Compound & Symmetry & Functional & Remark & Energy of mixing from KNaTeBr6 and KNaTeCl6 in the P312 structure [meV/atom] \\
\hline
KNaTeBr2Cl4 & C2, no. 5 & HSE06 & doubtful: it includes the strain energy of another functional's geometry & -0.209 \\